Calculated properties

* Zr2AgAl (I4/mmm), (100) surface, 6.4 Å film: EAM (force field) surface energy σ 1.35 J/m²
* CaPd2GeSi (I4mm), (100)-oriented surface, t_film = 8.4 Å: GGA-PBEsol surface energy σ 1.24 J/m²